Computed values

Formula & Case & Method & Remark & BDE at 0 K [eV] \\
\hline
splitting of a free CoHCl$_{2}$ molecule into neutral CoCl$_{2}$ and H fragments & - & ωB97M-V//ωB97X-D3(BJ) & not checked against measurements & 1.08 \\
splitting of a free SnF$_{2}$(OH)$_{2}$ molecule into neutral SnF(OH)$_{2}$ and F fragments & - & B2GP-PLYP-D3(BJ)//ωB97X-D3(BJ) & not checked against measurements & 4.67 \\
dissociation of gaseous TeCl(NH$_{2}$) into TeCl and NH$_{2}$ & - & ωB97M-V//ωB97X-D3(BJ) & not checked against measurements & 2.33 \\
the gas-phase dissociation Mo(EtCp)2 → Mo(EtCp) + EtCp & - & PBE0-D3(BJ)//ωB97X-D3(BJ) & not checked against measurements & 5.39 \\
the gas-phase dissociation CF2Cl → CFCl + F & - & PBE0-D3(BJ)//ωB97X-D3(BJ) & not checked against measurements & 4.17 \\
splitting of a free FeH(CO)$_{4}$ molecule into neutral Fe(CO)$_{4}$ and H fragments & - & B2GP-PLYP-D3(BJ)//ωB97X-D3(BJ) & not checked against measurements; a ground state's spin is unsure; spin-contaminated & 3.09 \\
the gas-phase dissociation HCOOMe → CH2OCHO + H & parent molecule: methyl formate & r2SCAN-D4//ωB97X-D3(BJ) & not checked against measurements & 3.97 \\
dissociation of gaseous CoI(CO) into CoI and CO & - & B2GP-PLYP-D3(BJ)//ωB97X-D3(BJ) & not checked against measurements & 1.90 \\